Q: What does HSE06-D3(BJ)//r2SCAN+rVV10 give for the etch step (*Ge)(*GeH)(*Si)Si(OH) + H2O(g) → (*GeH)(*Si)Si(OH)2 + *GeH (H2O breaking the Si-Ge back bond) on H-terminated Si$_{0.5}$Ge$_{0.5}$(100)-(2×1) with one H per dimer atom (Si site, nearest neighbors before the step: O 1.66 Å, Si 2.36 Å, Ge 2.40 Å, Ge 2.47 Å, bond broken: 2.40 Å, cell area: 1.22 nm²) (remark: its k-points omit Γ, so the gap may be too wide; one random arrangement of the alloy)?
A: The theoretical band gap of the thin slab before the reaction step, including surface states is 2.02 eV, the HOMO level of the slab before the etch step (E$_{vac}$ = 0) is -5.15 eV, the energy of the lowest unoccupied state of the initial slab, referenced to vacuum is -3.13 eV, the theoretical gap between the highest occupied and lowest unoccupied levels of the thin slab at the TS, including surface states is 1.85 eV and the theoretical band gap of the thin slab with adsorbed products, including surface states is 2.15 eV.

Task: estimate the HSE06-D3(BJ)//r2SCAN+rVV10 result for the etch step (*O)2SiF2 + CF4(g) → (*O)SiF3 + *OCF3 (CF4 breaking the Si-O back bond) on α-quartz SiO$_2$(0001) with a geminal silanol density of 9.7 nm⁻² (A$_{cell}$ = 1.44 nm²).
Answer: theoretical band gap of the thin slab before the reaction step, including surface states 7.41 eV, HOMO level of the slab before the etch step (E$_{vac}$ = 0) -9.11 eV, energy of the lowest unoccupied state of the initial slab, referenced to vacuum -1.70 eV, theoretical gap between the highest occupied and lowest unoccupied levels of the thin slab at the TS, including surface states 3.34 eV and theoretical band gap of the thin slab with adsorbed products, including surface states 7.39 eV

Q: What does HSE06-D3(BJ)//r2SCAN+rVV10 give for the etch step (*Si)3SiH + F(g) → (*Si)3Si• + HF(g) (F• taking H) on H-terminated Si(111) (one H per surface Si atom) (A$_{cell}$ = 1.15 nm²) (remark: its k-points omit Γ, so the gap may be too wide)?
A: The theoretical band gap of the thin slab before the reaction step, including surface states is 1.85 eV, the HOMO level of the slab before the etch step (E$_{vac}$ = 0) is -5.27 eV, the energy of the lowest unoccupied state of the initial slab, referenced to vacuum is -3.42 eV, the theoretical electronic band gap of the thin slab model at the end of the step, including surface states, with any evolved gas removed is 1.50 eV, the E$_{HOMO}$ − E$_{vac}$ of the slab (after the step, any gaseous product desorbed) is -5.30 eV and the E$_{LUMO}$ of the reacted slab (E$_{vac}$ = 0, any gas product removed) is -3.80 eV.

Task: estimate the HSE06-D3(BJ)//r2SCAN+rVV10 result for the etch step F2(g) → F (on 1 O and 1 Zr) + F (on 1 Zr) (F2 breaking its F-F bond) on pristine monoclinic ZrO$_2$($\bar{1}$11) (A$_{cell}$ = 1.33 nm²).
Answer: theoretical band gap of the thin slab before the reaction step, including surface states 5.25 eV, HOMO level of the slab before the etch step (E$_{vac}$ = 0) -7.57 eV, energy of the lowest unoccupied state of the initial slab, referenced to vacuum -2.32 eV and theoretical band gap of the thin slab with adsorbed products, including surface states 4.28 eV

Task: estimate the r2SCAN+rVV10 result for the etch step (*N)2SiF2 + HF(g) → (*N)SiF3 + *NH (HF breaking the Si-N back bond; once the site has reacted with 1 HF; the site also has a dative bond to *NH) on amorphous Si3N4 with 4.3 NH2 and 4.3 NH per nm² (at the Si that starts bonded to F at 1.64, F at 1.68, N at 1.86, N at 1.96 and N at 1.97 Å, whose 1.86 Å bond breaks, 1.16 nm² cell) (remark: one patch of a glass that a learned potential made; one site of one small amorphous model; the surface is metastable, as it has a lower form).
Answer: theoretical band gap of the thin slab before the reaction step, including surface states 3.73 eV

Task: estimate the HSE06-D3(BJ)//r2SCAN+rVV10 result for the etch step *AlCl + HCl(g) → *AlCl-Cl + H (on 1 Cl) (HCl splitting its H-Cl bond) on chlorinated (0001) surface of α-Al$_2$O$_3$ bearing 5.1 terminal chlorine atoms and 5.1 bridging OH groups per square nanometer (A$_{cell}$ = 1.37 nm²).
Answer: theoretical band gap of the thin slab before the reaction step, including surface states 6.88 eV, HOMO level of the slab before the etch step (E$_{vac}$ = 0) -9.46 eV, energy of the lowest unoccupied state of the initial slab, referenced to vacuum -2.58 eV and theoretical gap between the highest occupied and lowest unoccupied levels of the thin slab at the TS, including surface states 6.87 eV

Q: What does HSE06-D3(BJ)//r2SCAN+rVV10 give for the etch step (*C)3SiH + HCl(g) → (*C)3SiCl + H2(g) (HCl replacing H) on 4H-SiC(0001), with one H on each top Si atom (0.98 nm² cell) (remark: on the hexagonally stacked one of this polytype's two terraces)?
A: The theoretical band gap of the thin slab before the reaction step, including surface states is 3.44 eV, the HOMO level of the slab before the etch step (E$_{vac}$ = 0) is -6.51 eV, the energy of the lowest unoccupied state of the initial slab, referenced to vacuum is -3.07 eV, the theoretical gap between the highest occupied and lowest unoccupied levels of the thin slab at the TS, including surface states is 3.36 eV, the theoretical electronic band gap of the thin slab model at the end of the step, including surface states, with any evolved gas removed is 3.42 eV and the E$_{HOMO}$ − E$_{vac}$ of the slab (after the step, any gaseous product desorbed) is -6.67 eV.